BaCo4S4 (I4/m)
functional: DFT-r2SCAN
density: 5.42 g/cm³
energy above competing phases: 156 meV/atom
cohesive energy: 4.36 eV/atom
states at Fermi level: 0.61 per eV per atom

PuF4 (I41/amd)
functional: DFT-r2SCAN
density: 6.89 g/cm³
cohesive energy: 5.15 eV/atom
measured: PuF4 (monoclinic, C2/c): density = 7.04 g/cm³

Ba2CaB6O12 (R-3m)
functional: DFT-r2SCAN
density: 4.09 g/cm³
energy above competing phases: 42 meV/atom
cohesive energy: 6.56 eV/atom

Rb2TlBiS3 (P-1)
functional: r2SCAN+rVV10
density: 5.00 g/cm³
cohesive energy: 3.13 eV/atom

Ba2YVO6 (Cmc21)
functional: DFT-r2SCAN
density: 4.87 g/cm³
cohesive energy: 6.18 eV/atom

CsCr3S3 (P63/m)
functional: DFT-r2SCAN
density: 3.87 g/cm³
energy above competing phases: -26 meV/atom
cohesive energy: 3.87 eV/atom

Y2CoCrO6 (P21/c)
functional: DFT-r2SCAN
density: 6.03 g/cm³
energy above competing phases: -1 meV/atom
cohesive energy: 6.26 eV/atom

lithium hydrosulfide (LiHS) (C2)
functional: DFT-r2SCAN
density: 1.40 g/cm³
energy above competing phases: -25 meV/atom
cohesive energy: 3.15 eV/atom
measured: LiHS (P42/mmc): density = 1.38 g/cm³

Fe5B2 (Cmmm)
functional: DFT-r2SCAN
density: 7.34 g/cm³
energy above competing phases: 21 meV/atom
cohesive energy: 5.29 eV/atom
states at Fermi level: 0.35 per eV per atom

CrMnAs2 (Pmc21)
functional: DFT-PBE
density: 7.18 g/cm³
energy above competing phases: 19 meV/atom
cohesive energy: 3.70 eV/atom
states at Fermi level: 0.67 per eV per atom

(Se3S3)(Cl2)3 (P1)
functional: r2SCAN+D4
density: 2.27 g/cm³
energy above competing phases: 260 meV/atom

NiMn2Cl6 (P-31m)
functional: DFT-PBE
density: 2.72 g/cm³
energy above competing phases: 8 meV/atom
cohesive energy: 3.31 eV/atom

Na3Mn2O5 (P-1)
functional: DFT-r2SCAN
density: 4.18 g/cm³
energy above competing phases: 40 meV/atom
cohesive energy: 4.37 eV/atom

Nb3Co5B2 (P4/mbm)
functional: DFT-r2SCAN
density: 8.54 g/cm³
energy above competing phases: 56 meV/atom
cohesive energy: 5.84 eV/atom
states at Fermi level: 0.57 per eV per atom

RbBa2(N3)5 (P2/c)
functional: DFT-r2SCAN
density: 3.28 g/cm³
energy above competing phases: 46 meV/atom
cohesive energy: 4.48 eV/atom

MgMoN2 (P63/mmc)
functional: DFT-r2SCAN
density: 6.38 g/cm³
energy above competing phases: -217 meV/atom
cohesive energy: 5.30 eV/atom

LiV2O4 (P21212)
functional: r2SCAN+U
density: 4.43 g/cm³
states at Fermi level: 0.034 per eV per atom

lithium dititanate (Li2Ti2O5) (Imma), ISPIN = 1
functional: DFT-r2SCAN
density: 3.09 g/cm³
cohesive energy: 5.89 eV/atom
measured: Li2Ti2O5 (cubic): density = 3.5 g/cm³

Na2BaSe2 (P-3m1)
functional: r2SCAN+rVV10
density: 3.81 g/cm³
energy above competing phases: 6 meV/atom
cohesive energy: 3.68 eV/atom

B2 LuIr (Pm-3m)
functional: DFT-r2SCAN
density: 16.43 g/cm³
energy above competing phases: -108 meV/atom
cohesive energy: 6.74 eV/atom
states at Fermi level: 0.31 per eV per atom

antimony trifluoride (SbF3) (P4/mbm)
functional: r2SCAN+D4
density: 3.45 g/cm³
measured: SbF3 (orthorhombic, Ama2): density = 4.379 g/cm³ (294 K)

LiFeS2 (I-42d)
functional: DFT-r2SCAN
density: 2.67 g/cm³
energy above competing phases: -27 meV/atom
cohesive energy: 3.99 eV/atom

YbSb2O4Cl (P4/mmm)
functional: DFT-r2SCAN
density: 6.96 g/cm³
energy above competing phases: -27 meV/atom
cohesive energy: 4.55 eV/atom

LiCrVCl6 (Pnn2)
functional: DFT-PBE
density: 2.80 g/cm³
energy above competing phases: 22 meV/atom
cohesive energy: 3.52 eV/atom